Calculated properties

| formula | symmetry | functional | volume [Å³/atom] |
|---|---|---|---|
| Zr₈Ga₂C₃N₃ | P-3m1 | r2SCAN meta-GGA | 15 |